Computed values

r²SCAN gives an O atom (bonded to 1 Ga and 2 Zn; 3.11 Å from the defect) at interstitial H (charge -1; as H on metal; nearest metals Zn at 1.6 Å, Zn at 1.7 Å, In at 2.3 Å, Ga at 3.3 Å and Zn at 3.5 Å) in low-density a-InGaZnO₄ model with ρ = 5.53 g·cm⁻³ (remark: such values missed their lab check; a learned potential made the glass; usually not the lowest form at this charge) a ¹⁷O quadrupole coupling constant (C_Q) of 3.74 MHz and an EFG tensor asymmetry of 0.80.